- HgCs$_{2}$Te$_{2}$ (space group I4/mmm, tetragonal): PBEsol+D3(BJ) hole effective mass (harmonic mean over directions) 0.703 m₀
- WNbSbP (space group Imm2, orthorhombic): PBEsol (remark: without LO-TO splitting) highest phonon wavenumber at q = 0 (without LO–TO splitting) 382 1/cm
- GaAlNSb (space group P-4m2): HSE06 (remark: without LO-TO splitting) highest phonon wavenumber at q = 0 (without LO–TO splitting) 808 1/cm
- TiTa$_{2}$Mg (space group P4/mmm, tetragonal): optB88-vdW V/N 18.3 A^3/atom
- AlSc$_{2}$LaN$_{4}$ (space group R3m, rhombohedral), constrained to the YSc$_{2}$AlN$_{4}$ lattice: rev-vdW-DF2 electronic density of states near the Fermi level (within about 0.2 eV) 0.070 states/eV per atom
- TaSe$_{2}$ (tantalum diselenide) (space group R$\bar{3}$m, rhombohedral), under biaxial strain of +2% in the (0001) plane: HSE06+D3(BJ) electronic density of states near the Fermi level (within about 0.2 eV) 0.455 states/eV per atom, ⟨v$_{F}$⟩ 5.987 10⁵ m/s, energy difference ΔE with respect to the unstrained lattice 8.676 meV atom⁻¹, average in-plane stress (σ$_{xx}$ + σ$_{yy}$)/2 (tensile > 0) 3.367 GPa
- CuAu$_{4}$ (space group I4/mmm, tetragonal): BEEF-vdW V/N 17.4 A^3/atom
- BaAu (space group P63/mmc): r²SCAN (remark: doubtful) bulk resistivity × MFP, basal plane 30.90 10⁻¹⁶ Ω m²
- GaPtCr$_{4}$S$_{8}$ (space group F$\bar{4}$3m, cubic): HSE12s V/N 17.9 A^3/atom
- KSeO$_{2}$F (potassium fluoroselenite) (space group P2$_{1}$/m, monoclinic), [100] axis strained uniaxially by +0.8%: MACE-MPA-0 (machine-learned potential) lowest optical phonon frequency at Γ (imaginary shown as negative) 42.03 1/cm
- Co$_{3}$Ba$_{2}$S$_{5}$ (space group Cmmm, orthorhombic): PBEsol (remark: not the ground state; doubtful: it relaxed to a cell whose proportions differ from the given one's by over 8%) lowest optical phonon frequency at Γ (imaginary shown as negative) -74.03 1/cm
- CsAsH$_{2}$ (space group Cm, monoclinic): LDA formation enthalpy -0.41 eV per atom
- ScGa3Se2Te4 (space group R3m): r²SCAN+rVV10 density 5.869 g/cm3, avg. NN distance r$_{NN}$ 2.734 Å, lattice constant a 3.937 Å, c-axis lattice parameter 58.33 Å, average Ga-site bond length (6 nearest neighbors) 2.775 Å
- In$_{7}$P$_{4}$As$_{3}$ (space group R3m, rhombohedral): PBEsol modulus of rigidity (Hill average) 29.33 GPa, E$_{VRH}$ 75.89 GPa, c$_{11}$ 106.7 GPa, c$_{12}$ 42.10 GPa, c$_{13}$ 35.03 GPa, c$_{33}$ 113.9 GPa
- ordered CdNSe$_{0.5}$S$_{2.5}$ (space group P1, triclinic): r²SCAN (remark: doubtful: it includes the strain energy of another functional's geometry) mixing enthalpy with respect to R$\bar{3}$ CdNSe$_{3}$ and R$\bar{3}$ CdNS$_{3}$ -0.874 meV atom⁻¹
- AlSiP (space group R3m, rhombohedral), under biaxial strain of +0.75% in the (11$\bar{2}$0) plane: HSE06 calculated bandgap energy 1.71 eV
- AgAt (silver astatide) (space group F$\bar{4}$3m, cubic): HSE06 calculated bandgap energy 1.48 eV
- Pd$_{3}$Sc$_{2}$Mg (space group P4/mmm, tetragonal): HSE06 formation enthalpy -1.00 eV per atom
- HfKF$_{5}$ (space group Immm, orthorhombic): r²SCAN (remark: doubtful: two programs disagree under PBEsol) V/N 20.0 A^3/atom
- AgSrI$_{5}$Br (space group P1, triclinic): PBEsol (remark: without LO-TO splitting) highest phonon wavenumber at q = 0 (without LO–TO splitting) 165 1/cm
- Bi$_{4}$P$_{2}$S$_{3}$ (space group P$\bar{3}$m1, trigonal): HSE06+D3 lowest optical phonon frequency at Γ (imaginary shown as negative) 17.12 1/cm
- Pd$_{2}$Si (palladium silicide) (space group R$\bar{3}$m, rhombohedral): HSE06 calculated bandgap energy 0.00 eV [experiment: Pd2Si (P-62m): band gap = 0 eV (a metal, no gap)]
- NaAu (sodium auride) (space group Fm$\bar{3}$m, cubic): HSE06 calculated lowest direct bandgap 2.065 eV
- InY$_{2}$RbS$_{4}$ (space group P$\bar{6}$m2, hexagonal): optB88-vdW V/N 26.4 A^3/atom